First-principles data

Task: estimate the optB88-vdW result for cubic LiAuTe (F$\bar{4}$3m, No. 216).
Answer: bulk elastic modulus 50 GPa

Q: What does DFT-HSE06 give for rhombohedral Ca$_{2}$Au$_{3}$Si (R$\bar{3}$m, No. 166)?
A: The bulk elastic modulus is 83 GPa.

Q: What does PET-OMat-S (machine-learned potential) give for monoclinic Al4GaInN6 (Cm, monoclinic)?
A: The bulk elastic modulus is 172 GPa.

Q: What does DFT-PBEsol give for CsKAgSb (Ama2)?
A: The bulk elastic modulus is 17 GPa.